Compound & Case & Theory & Remark & (1−/2−) CTL below the CBM [eV] & (1−/2−) CTL above the VBM [eV] \\
\hline
interstitial O in amorphous InGaZnO4 of low density (5.53 g/cm³) & at a site where it rests at charge 0 as a peroxide ion, with O bonded to Zn at 2.06 Å, Ga at 2.23 Å, In at 2.43 Å, and O bonded to Zn at 2.03 Å, In at 2.19 Å & HSE06 (relaxed in HSE06) & a learned potential made the glass; not checked against measurements, and a related check on crystals missed; one site in one model & 0.96 & 1.74 \\